First-principles data

r2SCAN meta-GGA run on triclinic ordered Ga₀.₇Al₀.₃ (space group P1̄) finished: DOS at EF = 0.31 per eV per atom